DFT results

Crystal	Case	Method	Result
hydrogen adatom on the clean RuAl (110) surface	coverage of 1.00 × 10¹⁴ cm⁻²	vdW-DF2	shortest H_ads–Ru_surf bond distance 1.85 Å
atomic H adsorbed on Ru(0001) precovered with 1.3 dmpd per nm²	1.59 nm² cell, dmpd: 2,4-dimethylpentadienyl	rev-vdW-DF2	smallest bond length between H of the adsorbate and Ru of the surface 1.89 Å